First-principles data

Compound; Symmetry; System; Theory; Remark; Result
gas-phase reaction Si(CH3)3(N(CH3)2) + cyclo[NHSiH2NHSiH2] → Si(CH3)3(cyclo[NSiH2NHSiH2]) + HN(CH3)2; -; "second reactant: a molecular model of a silazane ring of two Si; surface modeled: silicon nitride"; PW6B95-D3(BJ)//ωB97X-D3(BJ); "not checked against measurements; a structure keeps a stray imaginary mode"; singlet TS enthalpy relative to isolated reactants (T = 298 K) 107.4 kJ mol⁻¹
NH2 on the Ge(100)-(2×1):H surface, one H on every dimer atom; -; adsorbed as the whole molecule, 0.78 per square nanometre; r2SCAN+rVV10; "at best metastable, as a reacted form is lower in r2SCAN+rVV10; a bond of the surface opens"; "E_def(surface) 1.96 eV; adsorbate strain energy (distortion/interaction analysis) 0.02 eV; interaction energy of the deformed adsorbate and surface -3.26 eV; change in nonlocal dispersion energy on adsorption -0.12 eV; change in zero-point vibrational energy on adsorption 0.17 eV; highest normal-mode wavenumber of the adsorbate in the harmonic approximation 3562 cm^-1"
IrAl; Pm-3m; substitutional Ir on the Al sublattice paired with a single Al vacancy; RPBE + transition-state theory with r2SCAN vibrations; "the same calculation in r2SCAN missed its lab check on diffusion in compounds; an unusually small prefactor, for which the harmonic approximation is untested"; log₁₀ of the defect's own diffusivity (cm²/s, not multiplied by defect concentration) at 300 °C -17.3
gas-phase dissociative ionization e⁻ + GeMe2Cl2 → GeMeCl2 + CH3⁺ + 2 e⁻; -; -; PBE0-D3(BJ)//ωB97X-D3(BJ); not checked against measurements; reaction threshold energy from thermochemistry at 0 K 13.27 eV
180° domain boundary on (11-20) in wurtzite ZnS; -; armchair IDB; r2SCAN+rVV10; not checked against measurements; "domain wall energy 200.7 mJ/m²; domain-wall sideways-motion barrier per unit area (entire wall advancing one step) 134.1 mJ/m²; electric field at which the barrier to whole-wall motion vanishes at 0 K 22 MV/cm; polarization change from one side of the DW to the other 128.5 μC/cm2"
MoNiP2; P6_3/mmc; after r2SCAN structural relaxation; r2SCAN+SOC + Boltzmann transport with a constant mean free path; not checked against measurements; "three-axis-averaged transverse orbital Δρ/ρ(0) at Bℓ = 100 T nm (ℓ the mean free path) 1.4 %; three-axis-averaged transverse orbital Δρ/ρ(0) at Bℓ = 1000 T nm (ℓ the mean free path) 56 %; longitudinal orbital MR (three-axis average, field × mean free path = 100 T nm) 0.56 %; longitudinal orbital MR (three-axis average, field × mean free path = 1000 T nm) 12 %"
one Mo interstitial in phosphorus-doped silica glass with one P per eight Si; -; ensemble mean over amorphous models, lowest-energy site in each; DD-PBE0 on r2SCAN geometries; "not checked against measurements; the glass is a bond-switching model"; (+3/+2) defect level above the top of the valence band 2.92 eV
clean Mo(110); -; band of the antisymmetric deformation of CH3 bonded to C (2 modes per cell) at the reacting site after the step EtSH → SEt* + H* (EtSH dissociates at a bond to H), lateral cell size 1.1 nm²; r2SCAN+rVV10; "such values missed their lab check in r2SCAN+rVV10; the product may have lower forms"; "min. harmonic freq. in the band 1468 cm^-1; highest harmonic frequency in the band 1478 cm^-1"